| Formula | Case | Theory | Remark | E_ads of the unreacted molecule (negative = bound) [eV] | Energy of reaction, from isolated reactants to product [eV] |
|---|---|---|---|---|---|
| otherwise Cl-covered Si(001)-2×1 | reaction GeH4(g) → GeH3* + H* (dissociative adsorption) at the two atoms of one dimer (bare Si and bare Si), 2.36 nm² cell | HSE06-D3(BJ)//r²SCAN+rVV10 with a ωB97M-V cluster correction | not checked against measurements | -0.67 | -2.61 |